Within ωB97M-V/SMD//B3LYP-D4, the first transition state in the aqueous cleavage of the Si-H bond of Si(GeH3)2(SiH3)-H (a cluster model of SiGe) by F⁻ (3 further explicit waters, etchant at 1 mol/L, associative path; at this point: Si-F forms) is found to have a Wiberg bond order (WBO) of the silicon–hydrogen bond to the leaving group of 0.92, an IAO partial charge of the central Si of 0.34 e, an IAO-derived partial atomic charge on the H being displaced of -0.13 e and a Si-F Wiberg bond order (forming bond) of 0.20. Within ωB97M-V/SMD//B3LYP-D4, aqueous Si(AsH2)(SiH3)(OH)-H (before any attack on the bond shown by the dash) is found to have a Wiberg bond order (WBO) of the silicon–hydrogen bond to the leaving group of 0.89, an IAO partial charge of the central Si of 0.81 e, an IAO-derived partial atomic charge on the H being displaced of -0.17 e, a HOMO level of -8.838 eV and an E(LUMO) (may correspond to a diffuse state) of 0.883 eV. Within ωB97M-V/SMD//B3LYP-D4, the first transition state in the aqueous cleavage of the Si-H bond of SiH3-H by OH⁻ (3 further explicit waters, etchant at 1 mol/L, associative path; at this point: Si-O forms) is found to have a Wiberg bond order (WBO) of the silicon–hydrogen bond to the leaving group of 0.95, an IAO partial charge of the central Si of 0.59 e, an IAO-derived partial atomic charge on the H being displaced of -0.16 e and a Si-O Wiberg bond order (forming bond) of 0.13. the first transition state in the aqueous oxidation of the Si-H bond of Si(GeH3)2(OH)-H (a cluster model of SiGe) by H2O2 (3 further explicit waters, etchant at 1 mol/L, multistep oxidation; at this point: Si-O forms and H transfer) was studied in ωB97M-V/SMD//B3LYP-D4, where its Wiberg bond order (WBO) of the silicon–hydrogen bond to the leaving group equals 0.79, its IAO partial charge of the central Si equals 0.81 e, its IAO-derived partial atomic charge on the H being displaced equals -0.25 e and its Si-O Wiberg bond order (forming bond) equals 0.32. the first intermediate in the aqueous oxidation of the Si-H bond of SiHF2-H by HO2⁻ (3 further explicit waters, etchant at 1 mol/L, multistep oxidation; at this point: adduct) was studied in ωB97M-V/SMD//B3LYP-D4, where its Wiberg bond order (WBO) of the silicon–hydrogen bond to the leaving group equals 0.85, its IAO partial charge of the central Si equals 1.45 e, its IAO-derived partial atomic charge on the H being displaced equals -0.25 e and its Si–O Wiberg index for the newly created bond equals 0.69. Within ωB97M-V/SMD//B3LYP-D4, the first transition state in the aqueous cleavage of the Si-H bond of Si(GeH3)2(SiH3)-H (a cluster model of SiGe) by HF2⁻ (3 further explicit waters, etchant at 1 mol/L, associative path; at this point: Si-F forms and 2 H transfers) is found to have a Wiberg bond order (WBO) of the silicon–hydrogen bond to the leaving group of 0.92, an IAO partial charge of the central Si of 0.33 e, an IAO-derived partial atomic charge on the H being displaced of -0.13 e and a Si-F Wiberg bond order (forming bond) of 0.20. the first transition state in the aqueous cleavage of the Si-H bond of Si(OH)2F-H by HF2⁻ (3 further explicit waters, etchant at 1 mol/L, associative path; at this point: Si-F forms) was studied in ωB97M-V/SMD//B3LYP-D4, where its Wiberg bond order (WBO) of the silicon–hydrogen bond to the leaving group equals 0.82, its IAO partial charge of the central Si equals 1.72 e, its IAO-derived partial atomic charge on the H being displaced equals -0.25 e and its Si-F Wiberg bond order (forming bond) equals 0.19. the second transition state in the aqueous cleavage of the Si-H bond of Si(SiH3)(CH3)(OH)-H (a cluster model of silicon with carbon) by HF2⁻ (3 further explicit waters, etchant at 1 mol/L, associative path; at this point: Si-H breaks and H transfer) was studied in ωB97M-V/SMD//B3LYP-D4, where its Wiberg bond order (WBO) of the silicon–hydrogen bond to the leaving group equals 0.40, its IAO partial charge of the central Si equals 1.28 e and its IAO-derived partial atomic charge on the H being displaced equals -0.32 e. Within ωB97M-V/SMD//B3LYP-D4, the first transition state in the aqueous cleavage of the Si-H bond of Si(SiH3)(CH3)(OH)-H (a cluster model of silicon with carbon) by HF2⁻ (3 further explicit waters, etchant at 1 mol/L, associative path; at this point: Si-F forms and 2 H transfers) is found to have a Wiberg bond order (WBO) of the silicon–hydrogen bond to the leaving group of 0.91, an IAO partial charge of the central Si of 1.05 e, an IAO-derived partial atomic charge on the H being displaced of -0.17 e and a Si-F Wiberg bond order (forming bond) of 0.15. the transition state in the aqueous cleavage of the Si-H bond of SiH(SiH3)2-H (a cluster model of silicon) by HCl (3 further explicit waters, etchant at 1 mol/L, its parts already together, direct path with no adduct; at this point: Si-Cl forms, Si-H breaks and 2 H transfers) was studied in ωB97M-V/SMD//B3LYP-D4, where its Wiberg bond order (WBO) of the silicon–hydrogen bond to the leaving group equals 0.39, its IAO partial charge of the central Si equals 0.31 e, its IAO-derived partial atomic charge on the H being displaced equals -0.20 e and its Si-Cl Wiberg bond order (forming bond) equals 0.40. the first transition state in the aqueous oxidation of the Si-H bond of Si(OH)-H on an edge of a ten-atom cage cut from silicon and capped with H, as on a (100) face (a cluster model of silicon) by peracetic acid (3 further explicit waters, etchant at 1 mol/L, multistep oxidation; at this point: Si-O forms and 3 H transfers) was studied in ωB97M-V/SMD//B3LYP-D4, where its Wiberg bond order (WBO) of the silicon–hydrogen bond to the leaving group equals 0.78, its IAO partial charge of the central Si equals 0.82 e, its IAO-derived partial atomic charge on the H being displaced equals -0.27 e and its Si-O Wiberg bond order (forming bond) equals 0.35. the first transition state in the aqueous cleavage of the Si-H bond of Si(GeH3)(OH)2-H (a cluster model of SiGe) by HF (3 further explicit waters, etchant at 1 mol/L, associative path; at this point: Si-F forms and 2 H transfers) was studied in ωB97M-V/SMD//B3LYP-D4, where its Wiberg bond order (WBO) of the silicon–hydrogen bond to the leaving group equals 0.86, its IAO partial charge of the central Si equals 1.31 e, its IAO-derived partial atomic charge on the H being displaced equals -0.21 e and its Si-F Wiberg bond order (forming bond) equals 0.34. the second transition state in the aqueous cleavage of the Si-H bond of Si(OH)-H on an edge of a ten-atom cage cut from silicon and capped with H, as on a (100) face (a cluster model of silicon) by HF2⁻ (3 further explicit waters, etchant at 1 mol/L, associative path; at this point: Si-H breaks and 2 H transfers) was studied in ωB97M-V/SMD//B3LYP-D4, where its Wiberg bond order (WBO) of the silicon–hydrogen bond to the leaving group equals 0.37, its IAO partial charge of the central Si equals 1.05 e and its IAO-derived partial atomic charge on the H being displaced equals -0.30 e. the first transition state in the aqueous oxidation of the Si-H bond of Si(GeH3)(SiH3)(OH)-H (a cluster model of SiGe) by H2O2 (3 further explicit waters, etchant at 1 mol/L, multistep oxidation; at this point: Si-O forms and H transfer) was studied in ωB97M-V/SMD//B3LYP-D4, where its Wiberg bond order (WBO) of the silicon–hydrogen bond to the leaving group equals 0.78, its IAO partial charge of the central Si equals 0.79 e, its IAO-derived partial atomic charge on the H being displaced equals -0.26 e and its Si-O Wiberg bond order (forming bond) equals 0.32. Within ωB97M-V/SMD//B3LYP-D4, the first transition state in the aqueous oxidation of the Si-H bond of Si(SiH3)(OH)2-H (a cluster model of silicon) by H2O2 (3 further explicit waters, etchant at 1 mol/L, multistep oxidation; at this point: Si-O forms and H transfer) is found to have a Wiberg bond order (WBO) of the silicon–hydrogen bond to the leaving group of 0.78, an IAO partial charge of the central Si of 1.23 e, an IAO-derived partial atomic charge on the H being displaced of -0.27 e and a Si-O Wiberg bond order (forming bond) of 0.34. Within ωB97M-V/SMD//B3LYP-D4, the first intermediate in the aqueous cleavage of the Si-H bond of Si(GeH3)F2-H (a cluster model of SiGe) by HF2⁻ (3 further explicit waters, etchant at 1 mol/L, associative path; at this point: adduct) is found to have a Wiberg bond order (WBO) of the silicon–hydrogen bond to the leaving group of 0.86, an IAO partial charge of the central Si of 1.40 e and an IAO-derived partial atomic charge on the H being displaced of -0.22 e.